Simulation summary

compound, space group, method, remark, result
hexagonal tungsten monocarbide, P-6m2, GGA-PBEsol, without LO-TO splitting, highest zone-center phonon 627 cm-1
ZrAs, Fm-3m, GGA-PBEsol, -, formation energy -1.17 eV/atom